First-principles data

GaSc3O6 (space group R-3)
functional: DFT (r2SCAN)
compression modulus: 190 GPa

wolframite-type scandium tantalate
functional: DFT (r2SCAN)
mean atomic volume: 11.7 Å³/atom